Simulation summary

At the DFT (r2SCAN) level, La$_{6}$Al$_{2}$Sn (Immm) shows a shortest Al–Al distance of 2.63 Å, a La–Al nearest-neighbor distance of 3.17 Å and a La–Sn nearest-neighbor distance of 3.39 Å.

At the r2SCAN+U+rVV10 level, TiAtCl$_{2}$ (Amm2) shows a Ti–Cl nearest-neighbor distance of 2.42 Å and a Ti–At nearest-neighbor distance of 2.89 Å.

At the r2SCAN+rVV10 level, K$_{2}$NbI$_{2}$Br$_{4}$ (C2/m) shows a Nb–Br nearest-neighbor distance of 2.54 Å, a Nb–I nearest-neighbor distance of 2.81 Å and a K–Br nearest-neighbor distance of 3.43 Å.

At the DFT (r2SCAN) level, La$_{8}$Zn$_{2}$In (C2/m) shows a La–Zn nearest-neighbor distance of 2.96 Å and a La–In nearest-neighbor distance of 3.40 Å.

According to DFT (r2SCAN), BaCuZnGa2 (I-4m2) has a Cu–Ga nearest-neighbor distance of 2.56 Å, a Zn–Ga nearest-neighbor distance of 2.56 Å and a Ba–Cu nearest-neighbor distance of 3.46 Å.

According to r2SCAN+rVV10, RbK2Tl2Cl5 (Immm) has a K–Cl nearest-neighbor distance of 3.11 Å, a Rb–Cl nearest-neighbor distance of 3.17 Å and a Tl–Cl nearest-neighbor distance of 3.17 Å.

At the DFT (r2SCAN) level, Ti$_{3}$TaMn (C2/m) shows a Ti–Mn nearest-neighbor distance of 2.50 Å, a Ta–Mn nearest-neighbor distance of 2.61 Å and a shortest Ti–Ti distance of 2.80 Å.

At the DFT (r2SCAN) level, Nd3Zn11 (Immm) shows a shortest Zn–Zn distance of 2.49 Å and a Nd–Zn nearest-neighbor distance of 3.06 Å.